Simulation summary

formula  space group  method  conduction-band effective mass [mₑ]
In2USnCl8  P-1, No. 2  r²SCAN+rVV10  32.00
BaPt4P6  C2/c, No. 15  r²SCAN  0.30
AgCr(SO4)2  C2/m, No. 12  r²SCAN+U  13.00
CuHgMn2O6  C2/m, No. 12  r²SCAN+U  1.60
C16H17NO3S2  P-1, No. 2  r²SCAN+rVV10  2.80
C5H3BrO2  P21/c  r²SCAN+rVV10  3.20
Ag2Zr3OF12  R-3m, No. 166  r²SCAN  0.93
FrPrTe2  R-3m  r²SCAN+rVV10  0.47
UOBr3  P42/mnm  r²SCAN+rVV10  33.00
C4H10ClNO3  P21, No. 4  r²SCAN+rVV10  4.50
Mg6MnS8  Fm-3m, No. 225  r²SCAN  0.81
BaSi2S5  Fd-3m, No. 227  r²SCAN+rVV10  0.51
FrGdS2  R-3m, No. 166  r²SCAN+rVV10  0.50
C26H36Cd2N2S6  P-1, No. 2  r²SCAN+rVV10  5.90
CsNa2VO4  I-42m, No. 121  r²SCAN  2.10
NaMgMoF6  P-31c, No. 163  r²SCAN+U  2.10
LiLaCe2N4  Cmcm, No. 63  r²SCAN  1.50
Sr2PtZrO6  Fm-3m  r²SCAN  0.45
lizardite (Mg3Si2O5(OH)4)  P31m, No. 157  r²SCAN+rVV10  0.52
Ba2CdNpO6  P21/c, No. 14  r²SCAN  16.00
LaAcIn2Se4  P2/m, No. 10  r²SCAN+rVV10  0.93
LaP3O9  C2221  r²SCAN  19.00
Ca3GeN3  R-3  r²SCAN  0.87
C7H5MnNO5  P21/c  r²SCAN+rVV10  11.00
InCrF3  C2/m, No. 12  r²SCAN+U+rVV10  0.30
FeUCl6  C2/m, No. 12  r²SCAN+U+rVV10  16.00
W(BO3)2  C2/m  r²SCAN+rVV10  0.86
CICl2F3  Cmce, No. 64  r²SCAN+rVV10  4.50
RbInSiO4  P31c  r²SCAN  0.49
Li2PHSe4  Pmn21, No. 31  r²SCAN  0.74
Fr3V3O8  P-3m1  r²SCAN+U  38.00
RbCuCl4  P21/c  r²SCAN+rVV10  6.70